DFT results

With RPBE, we obtain for tetragonal Ir2MgSb2Zr(101) surface (space group P-4m2) a DFT-RPBE adsorption energy Ead of molecularly adsorbed CH4 of -0.11 eV and a RPBE dissociative adsorption energy of CH4 (adjacent fragments) of -0.54 eV.